Q: What does r²SCAN+D3(BJ)-ATM give for a neutral As vacancy (site 3 of 3) in InGa4As5 (space group I-4m2) (30-atom cell, from the pure elements) (remark: doubtful: it includes the strain energy of another functional's geometry)?
A: The formation energy is 3.86 eV.

Q: What does PET-OMat-S (machine-learned potential) give for Ga<sub>3</sub>V (space group No. 139)?
A: The formation energy is -0.15 eV/atom.

As measured, Cr2N (P-31m) has a work function of 3.45 eV (film, 298 K, ion-plasma coating on steel, glow-discharge cleaned, contact potential difference).
Task: estimate the DFT-LDA result for the beta-Cr<sub>2</sub>N (10-10) surface (16.3 Å film).
Answer: work function 4.22 eV

Task: estimate the HSE06 hybrid DFT result for the AlZnNi<sub>4</sub> (100) surface (space group No. 12) (7.6 Å film).
Answer: calculated band gap 0.00 eV